Simulation summary

Task: estimate the ωB97M-V//PBE0-D3(BJ) result for gaseous MoBr3.
Answer: spin multiplicity of the lowest-energy spin state 4